Mg-Hf co-doped wurtzite GaN with 8.33% Mg and 8.33% Hf on the cation sites (film orientation (0001), +2% biaxial strain, Ga40Mg4Hf4N48 simulation cell, one quasi-random structure) was studied in r²SCAN+rVV10, where its mean Born effective charge of Ga, ⊥ c equals 2.69 e, its mean transverse (Born) effective charge Z*T of Ga for displacement and polarization along c equals 2.80 e, its mean Born effective charge of Mg, ⊥ c equals 1.88 e, its mean transverse (Born) effective charge Z*T of Mg for displacement and polarization along c equals 2.11 e, its mean Born effective charge of Hf, ⊥ c equals 3.47 e and its mean transverse (Born) effective charge Z*T of Hf for displacement and polarization along c equals 4.19 e.
Be-Ti co-doped wurtzite GaN with 4.17% Be and 4.17% Ti on the cation sites (zero pressure, one Ga44Be2Ti2N48 SQS) was studied in r²SCAN+rVV10, where its mean Born effective charge of Ga, ⊥ c equals 2.65 e, its mean transverse (Born) effective charge Z*T of Ga for displacement and polarization along c equals 2.79 e, its mean Born effective charge of Be, ⊥ c equals 1.87 e, its mean transverse (Born) effective charge Z*T of Be for displacement and polarization along c equals 1.99 e, its mean Born effective charge of Ti, ⊥ c equals 3.27 e and its mean transverse (Born) effective charge Z*T of Ti for displacement and polarization along c equals 3.75 e.
wurtzite GaN with 8.33% La on the cation sublattice (film orientation (0001), +3% biaxial strain, Ga44La4N48 simulation cell, one quasi-random structure) was studied in r²SCAN+rVV10, where its mean Born effective charge of Ga, ⊥ c equals 2.71 e, its mean transverse (Born) effective charge Z*T of Ga for displacement and polarization along c equals 2.80 e, its mean Born effective charge of La, ⊥ c equals 3.80 e, its mean transverse (Born) effective charge Z*T of La for displacement and polarization along c equals 4.04 e, its mean Born effective charge of N, ⊥ c equals -2.80 e and its mean transverse (Born) effective charge Z*T of N for displacement and polarization along c equals -2.90 e.
Within r²SCAN+rVV10, tetragonal (P42/nmc) ZrO2 with Ga on 6.25% of the cation sites and compensating vacancies on 1.56% of the O sites (clamped to the polar phase's (111) plane at +2% biaxial strain, in its own lowest orientation, one quasi-random Zr30Ga2O63 cell) (remark: the tetragonal cell is distorted, and is tetragonal only on average) is found to have a mean Born charge of gallium of 3.30 e, a mean Born charge of zirconium of 5.35 e and a mean Born charge of oxygen of -2.65 e.
Within r²SCAN+rVV10, wurtzite GaN with Mg on 8.33% of the cation sites and Ti on 8.33% of the cation sites (stress-free, one quasi-random Ga40Mg4Ti4N48 cell) is found to have a mean Born effective charge of Ga, ⊥ c of 2.67 e, a mean transverse (Born) effective charge Z*T of Ga for displacement and polarization along c of 2.81 e, a mean Born effective charge of Mg, ⊥ c of 1.86 e, a mean transverse (Born) effective charge Z*T of Mg for displacement and polarization along c of 2.12 e, a mean Born effective charge of Ti, ⊥ c of 3.49 e and a mean transverse (Born) effective charge Z*T of Ti for displacement and polarization along c of 3.88 e.
Within r²SCAN+rVV10, Ca-Ti co-doped wurtzite GaN with 4.17% Ca and 4.17% Ti on the cation sites (zero pressure, one Ga44Ca2Ti2N48 SQS) is found to have a mean Born effective charge of Ga, ⊥ c of 2.66 e, a mean transverse (Born) effective charge Z*T of Ga for displacement and polarization along c of 2.79 e, a mean Born effective charge of Ca, ⊥ c of 2.18 e, a mean transverse (Born) effective charge Z*T of Ca for displacement and polarization along c of 2.30 e, a mean Born effective charge of Ti, ⊥ c of 3.30 e and a mean transverse (Born) effective charge Z*T of Ti for displacement and polarization along c of 3.79 e.
Within r²SCAN+rVV10, Be-Ti co-doped wurtzite GaN with 16.7% Be and 16.7% Ti on the cation sites (zero pressure, one Ga32Be8Ti8N48 SQS) is found to have a mean Born effective charge of Ga, ⊥ c of 2.71 e, a mean transverse (Born) effective charge Z*T of Ga for displacement and polarization along c of 2.84 e, a mean Born effective charge of Be, ⊥ c of 1.89 e, a mean transverse (Born) effective charge Z*T of Be for displacement and polarization along c of 1.98 e, a mean Born effective charge of Ti, ⊥ c of 3.57 e and a mean transverse (Born) effective charge Z*T of Ti for displacement and polarization along c of 4.07 e.
Within r²SCAN+rVV10, Mg-Si co-doped wurtzite GaN with 8.33% Mg and 8.33% Si on the cation sites (film orientation (0001), 0% biaxial strain, Ga40Mg4Si4N48 simulation cell, one quasi-random structure) is found to have a mean Born effective charge of Ga, ⊥ c of 2.63 e, a mean transverse (Born) effective charge Z*T of Ga for displacement and polarization along c of 2.77 e, a mean Born effective charge of Mg, ⊥ c of 1.85 e, a mean transverse (Born) effective charge Z*T of Mg for displacement and polarization along c of 1.98 e, a mean Born effective charge of Si, ⊥ c of 3.18 e and a mean transverse (Born) effective charge Z*T of Si for displacement and polarization along c of 3.19 e.
Within r²SCAN+rVV10, Ga-doped tetragonal (P42/nmc) Hf0.5Zr0.5O2 with Ga on 12.5% of cation sites and compensating vacancies on 3.12% of O sites (polar-phase (001) in-plane lattice, ε∥ = -2%, this phase in its lowest-energy epitaxial orientation, single quasirandom Hf14Zr14Ga4O62 supercell) (remark: the tetragonal cell is distorted, and is tetragonal only on average) is found to have a mean Born charge of gallium of 3.32 e, a mean Born charge of hafnium of 5.19 e, a mean Born charge of zirconium of 5.28 e and a mean Born charge of oxygen of -2.58 e.
Within r²SCAN+rVV10, wurtzite GaN with Li on 16.7% of the cation sites and Nb on 16.7% of the cation sites (stress-free, one quasi-random Ga32Li8Nb8N48 cell) (remark: the gap is narrow, which makes responses unsure) is found to have a mean Born effective charge of Ga, ⊥ c of 2.77 e, a mean transverse (Born) effective charge Z*T of Ga for displacement and polarization along c of 2.93 e, a mean Born effective charge of Li, ⊥ c of 0.98 e, a mean transverse (Born) effective charge Z*T of Li for displacement and polarization along c of 1.01 e, a mean Born effective charge of Nb, ⊥ c of 4.23 e and a mean transverse (Born) effective charge Z*T of Nb for displacement and polarization along c of 4.93 e.
Within r²SCAN+rVV10, Ca-Nb co-doped wurtzite GaN with 4.17% Ca and 2.08% Nb on the cation sites (zero pressure, one Ga45Ca2NbN48 SQS) is found to have a mean Born effective charge of Ga, ⊥ c of 2.66 e, a mean transverse (Born) effective charge Z*T of Ga for displacement and polarization along c of 2.79 e, a mean Born effective charge of Ca, ⊥ c of 2.16 e, a mean transverse (Born) effective charge Z*T of Ca for displacement and polarization along c of 2.29 e, a mean Born effective charge of Nb, ⊥ c of 3.88 e and a mean transverse (Born) effective charge Z*T of Nb for displacement and polarization along c of 4.56 e.
Within r²SCAN+rVV10, wurtzite GaN with 25% Sb on the cation sublattice (zero pressure, one Ga36Sb12N48 SQS) is found to have a mean Born effective charge of Ga, ⊥ c of 2.85 e, a mean transverse (Born) effective charge Z*T of Ga for displacement and polarization along c of 2.96 e, a mean Born effective charge of Sb, ⊥ c of 3.18 e, a mean transverse (Born) effective charge Z*T of Sb for displacement and polarization along c of 3.36 e, a mean Born effective charge of N, ⊥ c of -2.93 e and a mean transverse (Born) effective charge Z*T of N for displacement and polarization along c of -3.06 e.
Ca-Hf co-doped wurtzite GaN with 16.7% Ca and 16.7% Hf on the cation sites (film orientation (0001), 0% biaxial strain, Ga32Ca8Hf8N48 simulation cell, one quasi-random structure) was studied in r²SCAN+rVV10, where its mean Born effective charge of Ga, ⊥ c equals 2.72 e, its mean transverse (Born) effective charge Z*T of Ga for displacement and polarization along c equals 2.80 e, its mean Born effective charge of Ca, ⊥ c equals 2.19 e, its mean transverse (Born) effective charge Z*T of Ca for displacement and polarization along c equals 2.30 e, its mean Born effective charge of Hf, ⊥ c equals 3.48 e and its mean transverse (Born) effective charge Z*T of Hf for displacement and polarization along c equals 3.84 e.
wurtzite Ga0.75Sc0.25N with 2.08% La on the cation sublattice (zero pressure, one Ga35Sc12LaN48 SQS) was studied in r²SCAN+rVV10, where its mean Born effective charge of Ga, ⊥ c equals 2.70 e, its mean transverse (Born) effective charge Z*T of Ga for displacement and polarization along c equals 2.79 e, its mean Born effective charge of Sc, ⊥ c equals 3.04 e, its mean transverse (Born) effective charge Z*T of Sc for displacement and polarization along c equals 3.31 e, its mean Born effective charge of La, ⊥ c equals 3.84 e and its mean transverse (Born) effective charge Z*T of La for displacement and polarization along c equals 4.17 e.
wurtzite GaN with 4.17% Sb on the cation sublattice (zero pressure, one Ga46Sb2N48 SQS) was studied in r²SCAN+rVV10, where its mean Born effective charge of Ga, ⊥ c equals 2.67 e, its mean transverse (Born) effective charge Z*T of Ga for displacement and polarization along c equals 2.81 e, its mean Born effective charge of Sb, ⊥ c equals 2.90 e, its mean transverse (Born) effective charge Z*T of Sb for displacement and polarization along c equals 3.35 e, its mean Born effective charge of N, ⊥ c equals -2.68 e and its mean transverse (Born) effective charge Z*T of N for displacement and polarization along c equals -2.83 e.
wurtzite GaN with 8.33% Sc on the cation sublattice (film orientation (0001), -1% biaxial strain, Ga44Sc4N48 simulation cell, one quasi-random structure) was studied in r²SCAN+rVV10, where its mean Born effective charge of Ga, ⊥ c equals 2.64 e, its mean transverse (Born) effective charge Z*T of Ga for displacement and polarization along c equals 2.77 e, its mean Born effective charge of Sc, ⊥ c equals 3.01 e, its mean transverse (Born) effective charge Z*T of Sc for displacement and polarization along c equals 3.20 e, its mean Born effective charge of N, ⊥ c equals -2.67 e and its mean transverse (Born) effective charge Z*T of N for displacement and polarization along c equals -2.81 e.
wurtzite GaN with Lu on 50% of the cation sites (stress-free, one quasi-random Ga24Lu24N48 cell) was studied in r²SCAN+rVV10, where its mean Born effective charge of Ga, ⊥ c equals 2.77 e, its mean transverse (Born) effective charge Z*T of Ga for displacement and polarization along c equals 2.83 e, its mean Born effective charge of Lu, ⊥ c equals 2.84 e, its mean transverse (Born) effective charge Z*T of Lu for displacement and polarization along c equals 3.23 e, its mean Born effective charge of N, ⊥ c equals -2.80 e and its mean transverse (Born) effective charge Z*T of N for displacement and polarization along c equals -3.03 e.
Within r²SCAN+rVV10, Ca-Hf co-doped wurtzite GaN with 8.33% Ca and 8.33% Hf on the cation sites (zero pressure, one Ga40Ca4Hf4N48 SQS) is found to have a mean Born effective charge of Ga, ⊥ c of 2.67 e, a mean transverse (Born) effective charge Z*T of Ga for displacement and polarization along c of 2.79 e, a mean Born effective charge of Ca, ⊥ c of 2.18 e, a mean transverse (Born) effective charge Z*T of Ca for displacement and polarization along c of 2.38 e, a mean Born effective charge of Hf, ⊥ c of 3.54 e and a mean transverse (Born) effective charge Z*T of Hf for displacement and polarization along c of 4.16 e.
wurtzite GaN with 25% Er on the cation sublattice (zero pressure, one Ga36Er12N48 SQS) was studied in r²SCAN+rVV10, where its mean Born effective charge of Ga, ⊥ c equals 2.70 e, its mean transverse (Born) effective charge Z*T of Ga for displacement and polarization along c equals 2.78 e, its mean Born effective charge of Er, ⊥ c equals 3.00 e, its mean transverse (Born) effective charge Z*T of Er for displacement and polarization along c equals 3.35 e, its mean Born effective charge of N, ⊥ c equals -2.77 e and its mean transverse (Born) effective charge Z*T of N for displacement and polarization along c equals -2.92 e.
Within r²SCAN+rVV10, wurtzite GaN with Sc on 16.7% of the cation sites, with the dopants confined to every second basal plane (stress-free, Ga40Sc8N48 cell) is found to have a mean Born effective charge of Ga, ⊥ c of 2.68 e, a mean transverse (Born) effective charge Z*T of Ga for displacement and polarization along c of 2.78 e, a mean Born effective charge of Sc, ⊥ c of 3.04 e, a mean transverse (Born) effective charge Z*T of Sc for displacement and polarization along c of 3.21 e, a mean Born effective charge of N, ⊥ c of -2.74 e and a mean transverse (Born) effective charge Z*T of N for displacement and polarization along c of -2.85 e.
Within r²SCAN+rVV10, Mg-Sn co-doped wurtzite GaN with 8.33% Mg and 8.33% Sn on the cation sites (zero pressure, one Ga40Mg4Sn4N48 SQS) is found to have a mean Born effective charge of Ga, ⊥ c of 2.65 e, a mean transverse (Born) effective charge Z*T of Ga for displacement and polarization along c of 2.78 e, a mean Born effective charge of Mg, ⊥ c of 1.86 e, a mean transverse (Born) effective charge Z*T of Mg for displacement and polarization along c of 2.02 e, a mean Born effective charge of Sn, ⊥ c of 3.27 e and a mean transverse (Born) effective charge Z*T of Sn for displacement and polarization along c of 3.38 e.
Within r²SCAN+rVV10, wurtzite GaN with Mg on 16.7% of the cation sites and Hf on 16.7% of the cation sites (stress-free, one quasi-random Ga32Mg8Hf8N48 cell) is found to have a mean Born effective charge of Ga, ⊥ c of 2.69 e, a mean transverse (Born) effective charge Z*T of Ga for displacement and polarization along c of 2.80 e, a mean Born effective charge of Mg, ⊥ c of 1.88 e, a mean transverse (Born) effective charge Z*T of Mg for displacement and polarization along c of 2.04 e, a mean Born effective charge of Hf, ⊥ c of 3.51 e and a mean transverse (Born) effective charge Z*T of Hf for displacement and polarization along c of 3.97 e.